DFT results

Task: estimate the r²SCAN+DMFT at 600 K with a fixed double counting, paramagnetic result for pyrite-type PdAs₂ (double counting: fixed, bands: r2scan, kelvin: 600).
Answer: DMFT bandgap Eg in the PM phase 0.0 eV, m*/m_band (DMFT) 1.00, maximum persistent local magnetic moment along one axis in the paramagnetic state (DMFT) 0.00 Bohr magnetons and largest DMFT instantaneous local moment m_inst along the spin quantisation axis 0.90 Bohr magnetons

Q: What does r2SCAN give for Ba₄TiAs₄ [No. 218]?
A: The bulk modulus B is 40 GPa.

Task: estimate the r2SCAN result for CuRuO₃ [No. 10].
Answer: mass per unit volume 6.61 g/cm³, decomposition energy (negative if stable) 35 meV/atom, crystal binding energy relative to isolated atoms 4.73 eV/atom and electronic DOS g(EF) 0.24 per eV per atom

Task: estimate the r²SCAN+U result for Fe₆In₇GaO₂₁ [No. 11].
Answer: rigidity modulus 76 GPa and Young's modulus (Y) 201 GPa

Q: What does r2SCAN give for gamma′-Fe4N [Pm-3m]?
A: The mass per unit volume is 7.24 g/cm³, the decomposition energy (negative if stable) is 21 meV/atom, the crystal binding energy relative to isolated atoms is 4.75 eV/atom and the electronic DOS g(EF) is 0.48 per eV per atom.
Measurements on it find a density of 7.21 g/cm³ (roaldite, γ').

Q: What does r2SCAN give for Mn5Fe5Si6 [Amm2]?
A: The mass per unit volume is 6.24 g/cm³, the decomposition energy (negative if stable) is 10 meV/atom, the crystal binding energy relative to isolated atoms is 4.56 eV/atom and the electronic DOS g(EF) is 0.55 per eV per atom.

Task: estimate the r²SCAN+U result for Mn5SiO12 [Cmmm].
Answer: ferromagnetic stabilization energy relative to the lowest competing magnetic order -29 meV per magnetic atom

Q: What does r2SCAN give for the (100) surface of V5CrGa3N3 [C2/m]?
A: The E_surf is 1.61 J/m^2.

Q: What does r²SCAN+rVV10 give for Mg2HfAs [P2/m]?
A: The mass per unit volume is 5.94 g/cm³, the decomposition energy (negative if stable) is 91 meV/atom, the crystal binding energy relative to isolated atoms is 3.85 eV/atom and the electronic DOS g(EF) is 0.35 per eV per atom.

Task: estimate the r²SCAN+rVV10 result for the (110) Zn₂SnSb₂ surface [No. 12].
Answer: E_surf 0.59 J/m^2

Q: What does PBEsol give for spinel Dy₂MgS₄ (remark: 4f moments left out)?
A: The magnetic moment per atom is 0.00 Bohr magnetons per atom.

Task: estimate the r2SCAN result for LaNi₆Si₄ [No. 187].
Answer: E_f -0.61 eV/atom

Task: estimate the r2SCAN result for V₂AgAl [No. 123].
Answer: V/N 15.0 A^3/atom

Q: What does G₀W₀@HSE06 with spin-orbit coupling give for MgAgGa₃Bi₄ [No. 215] (start: HSE06)?
A: The G0W0 class margin is 1.70 eV, the E_inv (G0W0, negative for inverted bands) is -1.70 eV and the lasting inversion energy E_inv at the G_0W_0 level is -1.70 eV.

Q: What does r2SCAN give for CaCoC [No. 131]?
A: The magnetic moment per atom is 0.00 Bohr magnetons per atom.

Task: estimate the r2SCAN result for BaYO(BO₃) [No. 189].
Answer: magnetic moment per atom 0.00 Bohr magnetons per atom

Q: What does r2SCAN give for AlGe₂N₃ [No. 29]?
A: The E_f is -0.54 eV/atom.

Task: estimate the r2SCAN result for CuIrO₂ [No. 47].
Answer: maximum atomic magnetic moment μ_max 0.40 Bohr magnetons, Js 0.00 T, abs((N_↑ − N_↓)/(N_↑ + N_↓)) at EF 0.00 % and ferromagnetic stabilization energy relative to the lowest competing magnetic order -9 meV per magnetic atom

Task: estimate the r²SCAN+U result for NiTeO₃ [No. 173].
Answer: V/N 14.2 A^3/atom

Q: What does r²SCAN+rVV10 give for Tl₄SnS₃ [No. 8]?
A: The bulk modulus B is 22 GPa.

Q: What does r²SCAN+rVV10 give for Co₅SiP₂ [No. 129]?
A: The mass per unit volume is 7.36 g/cm³, the decomposition energy (negative if stable) is 51 meV/atom, the crystal binding energy relative to isolated atoms is 5.03 eV/atom and the electronic DOS g(EF) is 0.39 per eV per atom.

Q: What does r2SCAN give for ThFe2 [P63/mmc]?
A: The mass per unit volume is 10.76 g/cm³, the decomposition energy (negative if stable) is 82 meV/atom, the crystal binding energy relative to isolated atoms is 5.01 eV/atom and the electronic DOS g(EF) is 1.02 per eV per atom.

Q: What does r2SCAN give for Mn2BeAl [F-43m]?
A: The rigidity modulus is 49 GPa and the Young's modulus (Y) is 126 GPa.

Task: estimate the r²SCAN+DMFT at 600 K with a fixed double counting result for ScHf₅Nb₂Mn₈Fe₃ [No. 187] (double counting: fixed, bands: r2scan, kelvin: 600).
Answer: magnetic-ion contribution to the states at the poorer edge of the DMFT gap (0 if there is no gap or a wide band sets it) 0.00 %

Q: What does r²SCAN+rVV10 give for CaSnN₂ [No. 122]?
A: The V/N is 15.5 A^3/atom.

Task: estimate the r2SCAN result for Nb₅Ru₄B [No. 139].
Answer: E_f -0.31 eV/atom

Q: What does HSE06 give for cubic BaBiO₃ [No. 225]?
A: The calculated E_gap is 0.35 eV.

Task: estimate the r2SCAN result for Ba₃BiSnO₄ [No. 12].
Answer: magnetic moment per atom 0.00 Bohr magnetons per atom

Q: What does r2SCAN give for Zn₂Ga₂O₅ [No. 2]?
A: The mass per unit volume is 6.17 g/cm³, the decomposition energy (negative if stable) is 54 meV/atom and the crystal binding energy relative to isolated atoms is 4.41 eV/atom.

Q: What does r2SCAN give for Cu2Cd2O5 [P42/m] (remark: the magnetic order is undecided)?
A: The magnetic moment per atom is 0.06 Bohr magnetons per atom.

Q: What does r2SCAN give for Sr₂RuIO₆ [No. 31]?
A: The magnetic moment per atom is 0.00 Bohr magnetons per atom.

Task: estimate the r²SCAN+rVV10 result for ordered FrSr₀.₇₅Ca₀.₂₅Bi [No. 6].
Answer: E_f -0.85 eV/atom